## hafnium zirconium tin selenide (HfZrSnSe6) (#149), -1.5% biaxial strain in the (0001) plane
r2SCAN+D3(BJ) results
wavenumber of the lowest-lying optical phonon at the Brillouin zone centre (negative if imaginary): 43.45 cm⁻¹

## WTiS2Se2 (#160), on the lattice of WSnS2Se2
r2SCAN+rVV10 results
wavenumber of the lowest-lying optical phonon at the Brillouin zone centre (negative if imaginary): 21.00 cm⁻¹